{"formula": "SrZn3S4", "sg": "P4/mmm", "xc": "LDA", "V/N [A^3/atom]": 18.4}
{"formula": "TiFeCoGa", "sg": "F-43m", "xc": "HSE", "calculated lowest direct bandgap [eV]": 1.033}
{"formula": "SrMgAu2Ge2", "sg": "P-3m1, no. 164", "xc": "PET-OMAD-S (machine-learned potential)", "compression modulus [GPa]": 71}
{"formula": "Hf2GeN", "sg": "P63/mmc, no. 194", "case": "+2.4% biaxial strain in the (0001) plane", "xc": "rev-vdW-DF2", "V/N [A^3/atom]": 15.6}